Computed values

- HfO2 (space group Pca21), Ti on Hf's site next to interstitial O, charge 0, at a 3-fold site of O, C1 symmetry: RPBE at r2SCAN's lattice (remark: the structure may be metastable in r2SCAN) bond length O-O (at the defect) 1.449 Å